Computed values

## the transition state of the gas-phase silylation Cu(dmap)2 + SiH2Cl2 → Cu(SiHCl2)(dmap) + Hdmap, doublet path, step 1 of 2; Hdmap: 1-dimethylamino-2-propanol, dmap: 1-dimethylamino-2-propoxide
ωB97X-D3(BJ) results
Cu-O distance (bond that the reaction breaks): 1.97 Å
Cu-O Mayer bond order (bond that the reaction breaks): 0.97
H-Si distance (bond that the reaction breaks): 1.79 Å
H-Si Mayer bond order (bond that the reaction breaks): 0.69
Cu-Si distance (bond that the reaction forms): 3.55 Å
Cu-Si Mayer bond order (bond that the reaction forms): 0.03

## reactant complex of the gas-phase silylation Cu(P(CH3)3)(acac) + Si2H6 → Cu(P(CH3)3)(SiH3) + SiH3OC(CH3)(CHC(CH3)(O)), singlet; acac: acetylacetonate
ωB97X-D3(BJ) results
Cu-O distance (bond that the reaction breaks): 2.00 Å
Cu-O Mayer bond order (bond that the reaction breaks): 0.76
Si-Si distance (bond that the reaction breaks): 2.33 Å
Si-Si Mayer bond order (bond that the reaction breaks): 0.93
Cu-Si distance (bond that the reaction forms): 3.08 Å
Cu-Si Mayer bond order (bond that the reaction forms): 0.06